Simulation summary

Task: estimate the DFT (PBEsol) result for VWN2 (space group Imm2) (+2% biaxial strain in the (010) plane).
Answer: longest center-to-vertex distance in the N coordination polyhedron 2.141 Å and ε<sub>⊥</sub> (normal to the (010) plane) -0.924 %

Task: estimate the DFT (PBE) result for a sheet of WTeSe (remark: without LO-TO splitting).
Answer: top zone-centre optical mode 272 cm^-1

Q: What does MACE-MPA-0 (machine-learned potential) give for monoclinic SnSSe (space group No. 9)?
A: The total energy with respect to the I212121-ordered phase is 0.784 meV per atom.

Task: estimate the PBE+D3 result for tetragonal ordered Cd<sub>0.5</sub>Zn<sub>0.5</sub>S (space group No. 115) (-1% (110) biaxial strain).
Answer: computed E<sub>g</sub> 1.46 eV